Simulation summary

formula & symmetry & system & functional & result \\
\hline
Mg₂Pd₃Ga & #164 & - & r2SCAN-L & density of states within about 0.2 eV of the Fermi energy 0.394 states/eV per atom \\
ScCuS₂ & #156 & - & r2SCAN meta-GGA & static relative permittivity 18.0 \\
InAlB₂P₄ & #25 & at 5 GPa & PET-OMat-S (machine-learned potential) & softest optical mode frequency at q = 0 (negative if unstable) 77.55 1/cm \\
In₅As₂Sb₃ & #44 & -3% biaxial strain in the (001) plane & r2SCAN meta-GGA & distance from In to its farthest first-shell neighbor 2.815 Å; lattice strain perpendicular to the (001) planes 3.159 % \\